HfAu4 (Pnma) by r²SCAN => shear elastic modulus 47 GPa, E 128 GPa